DFT results

r2SCAN+rVV10//rev-vdW-DF2 gives the elementary step *Zn(C2H5) + *H → *Zn + *C2H6 over Cu(111) (remark: the same calculation in rev-vdW-DF2 missed its lab check) a ΔE‡ from the separately adsorbed reactants of 1.54 eV. rev-vdW-DF2 gives the surface reaction CH3C(C)CH* + O* ⟶ CH2C(C)CH* + OH* on the Ru(10-15) slab (remark: this method missed its lab check) a ΔE‡ from the separately adsorbed reactants of 1.47 eV.